Formula, Symmetry, Case, Method, Result
yttrium oxide fluoride (YOF), P21/c, -, DFT (r2SCAN), rms deviation of oxygen atoms from their equilibrium positions along one axis at 0 K 5.3 pm; rms deviation of oxygen atoms from their equilibrium positions along one axis at 300 K 7.7 pm; rms deviation of fluorine atoms from their equilibrium positions along one axis at 0 K 6.7 pm; rms deviation of fluorine atoms from their equilibrium positions along one axis at 300 K 12.0 pm; rms deviation of yttrium atoms from their equilibrium positions along one axis at 0 K 3.4 pm; rms deviation of yttrium atoms from their equilibrium positions along one axis at 300 K 6.6 pm
Ba2CaIn2As4, C2/m, holes, HSE06+SOC, thermoelectric power at 300 K and a carrier density of 1e+18 cm⁻³ 572 μV/K; thermoelectric power at 300 K and a carrier density of 1e+19 cm⁻³ 374 μV/K; thermoelectric power at 300 K and a carrier density of 1e+20 cm⁻³ 185 μV/K; thermoelectric power at 300 K and a carrier density of 1e+21 cm⁻³ 39 μV/K